DFT results

## the aqueous cleavage of the Si-O bond of SiF3-OGe(OH)3 (a cluster model of SiGe's oxide) by water (helped by H3PO4), 3 further explicit waters, etchant at 1 mol/L, associative path
ωB97M-V/C-PCM//B3LYP-D4 results
remark: this method missed its lab check
Gibbs energy of the product complex relative to the separated reactants (25 °C): 25.5 kJ/mol

## the aqueous cleavage of the Si-Si bond of SiH(OSiH3)2-SiH3 (a cluster model of silicon's native oxide) by OH⁻ with N(CH3)4⁺, 3 further explicit waters, etchant at 1 mol/L, its parts already together, associative path
r²SCAN-D4/SMD//B3LYP-D4 results
remark: this method missed its lab check
Gibbs energy of the product complex relative to the separated reactants (25 °C): -126.0 kJ/mol